Computed values

Calculations on SnGe4C [I-4m2, tetragonal] with PET-OMat-S (machine-learned potential) (remark: doubtful: the cell is unstable against strain in DFT) yield a Voigt–Reuss–Hill shear modulus of 31.72 GPa, a Young's modulus (Voigt–Reuss–Hill average) of 82.15 GPa, an elastic stiffness c11 of 104.3 GPa, an elastic stiffness c12 of 48.15 GPa, an elastic stiffness c13 of 48.73 GPa and an elastic stiffness c33 of 101.4 GPa.
Calculations on GaPt2Zr2Sb [I-42d, tetragonal] with PET-OMAD-S (machine-learned potential) yield a Voigt–Reuss–Hill shear modulus of 63.03 GPa, a Young's modulus (Voigt–Reuss–Hill average) of 164.8 GPa, an elastic stiffness c11 of 211.2 GPa, an elastic stiffness c12 of 110.0 GPa, an elastic stiffness c13 of 108.6 GPa and an elastic stiffness c33 of 207.9 GPa.
Calculations on Al5GaN3As3 [P3m1, trigonal] with PET-OMAD-S (machine-learned potential) yield a Voigt–Reuss–Hill shear modulus of 31.40 GPa, a Young's modulus (Voigt–Reuss–Hill average) of 85.15 GPa, an elastic stiffness c11 of 129.0 GPa, an elastic stiffness c12 of 80.85 GPa, an elastic stiffness c13 of 68.83 GPa and an elastic stiffness c33 of 202.0 GPa.
Calculations on Al3GaAs4 [Pm, monoclinic] with PBEsol yield a Voigt–Reuss–Hill shear modulus of 38.94 GPa, a Young's modulus (Voigt–Reuss–Hill average) of 98.88 GPa, a Hill-averaged Poisson ratio of 0.270, an empirical Vickers hardness estimate of 5.880 GPa and a polycrystalline longitudinal sound velocity of 5.496 km s⁻¹.
With r2SCAN, we obtain for SnSi5 [P2/m] a Voigt–Reuss–Hill shear modulus of 58.23 GPa, a Young's modulus (Voigt–Reuss–Hill average) of 141.9 GPa, a Hill-averaged Poisson ratio of 0.218, an empirical Vickers hardness estimate of 8.793 GPa, a polycrystalline longitudinal sound velocity of 7.072 km s⁻¹ and a polycrystalline transverse sound velocity of 4.244 km s⁻¹.
Calculations on Ga2In2N3As [Pmm2, orthorhombic] with PET-OMat-S (machine-learned potential) yield a Voigt–Reuss–Hill shear modulus of 47.16 GPa, a Young's modulus (Voigt–Reuss–Hill average) of 123.0 GPa, a Hill-averaged Poisson ratio of 0.303, an empirical Vickers hardness estimate of 7.122 GPa, a polycrystalline longitudinal sound velocity of 5.217 km s⁻¹ and a polycrystalline transverse sound velocity of 2.771 km s⁻¹.
With PET-OMat-S (machine-learned potential), we obtain for Rb2Mg2SbBi [P4mm, tetragonal] a Voigt–Reuss–Hill shear modulus of 11.96 GPa, a Young's modulus (Voigt–Reuss–Hill average) of 29.48 GPa, an elastic stiffness c11 of 42.75 GPa, an elastic stiffness c12 of 8.82 GPa, an elastic stiffness c13 of 10.60 GPa and an elastic stiffness c33 of 24.59 GPa.
Calculations on Pb2PtCaO6 [Cmmm, orthorhombic] with HSE06 yield a Voigt–Reuss–Hill shear modulus of 60.19 GPa, a Young's modulus (Voigt–Reuss–Hill average) of 158.9 GPa, a Hill-averaged Poisson ratio of 0.320, a polycrystalline longitudinal sound velocity of 5.040 km s⁻¹, a polycrystalline transverse sound velocity of 2.591 km s⁻¹ and an elastic Debye temperature θD of 360.1 K.
With MACE-MPA-0 (machine-learned potential), we obtain for ZrYN2 [P4/mmm, tetragonal] a Voigt–Reuss–Hill shear modulus of 132.5 GPa, a Young's modulus (Voigt–Reuss–Hill average) of 327.0 GPa, an elastic stiffness c11 of 384.0 GPa, an elastic stiffness c12 of 136.6 GPa, an elastic stiffness c13 of 101.1 GPa and an elastic stiffness c33 of 398.5 GPa.
Calculations on SnZnGa2N4 [Pm, monoclinic] with MACE-MPA-0+D3(BJ) (machine-learned potential) yield a Voigt–Reuss–Hill shear modulus of 77.98 GPa, a Young's modulus (Voigt–Reuss–Hill average) of 200.2 GPa, a Hill-averaged Poisson ratio of 0.284, a polycrystalline longitudinal sound velocity of 6.418 km s⁻¹, a polycrystalline transverse sound velocity of 3.526 km s⁻¹ and an elastic Debye temperature θD of 503.4 K.
Calculations on WMo3Se12 [R-3, rhombohedral] with PET-OMAD-S (machine-learned potential) yield a Voigt–Reuss–Hill shear modulus of 47.79 GPa, a Young's modulus (Voigt–Reuss–Hill average) of 118.2 GPa, a maximum phonon frequency at Γ (simulation cell) of 262.2 cm⁻¹, a mixing enthalpy with respect to Im-3 WSe3 and Im-3 MoSe3 of 0.403 meV per atom, a Hill-averaged Poisson ratio of 0.237 and a polycrystalline longitudinal sound velocity of 4.487 km s⁻¹.
With PET-OMat-S (machine-learned potential), we obtain for W3ZnCd2Al6 [Fmmm] a Voigt–Reuss–Hill shear modulus of 94.01 GPa, a Young's modulus (Voigt–Reuss–Hill average) of 228.1 GPa, a maximum phonon frequency at Γ (simulation cell) of 364.1 cm⁻¹, a mixing enthalpy with respect to I4/mmm WZnAl2 and I4/mmm WCdAl2 of 10.64 meV per atom, a Hill-averaged Poisson ratio of 0.213 and a polycrystalline longitudinal sound velocity of 5.465 km s⁻¹.